First-principles data

HfNi2P2 (P-3m1)
functional: LDA
formation enthalpy: -0.96 eV per atom

GeSiY₂ (#38)
functional: PET-OMat-S (machine-learned potential)
Γ-point frequency of the computational cell's topmost phonon branch: 283.6 1/cm
mixing enthalpy with respect to Cmcm YSi and Cmcm YGe: 11.23 meV/atom